Calculated properties

| crystal | system | method | remark | IR intensity per cell with the field normal to the surface [km/mol] |
|---|---|---|---|---|
| amorphous SiO2 with 4.1 OH per nm² | band of the bend of OH bonded to Si (mixed with the Si-O stretch of OH bonded to Si; the 2nd highest in wavenumber of 3 such; one mode per cell) at the reacting site before the step O-H* + O-Hf(OH)3* → (O)2Hf(OH)2* + H2O (earlier: HfCl4 binds at O-H and loses Cl as HCl, then H2O replaces the grafted group's Cl with OH, releasing HCl (three times)), 1.5 nm² cell | rev-vdW-DF2 | not checked against measurements; one small patch, and a learned potential made the glass | 2.9 |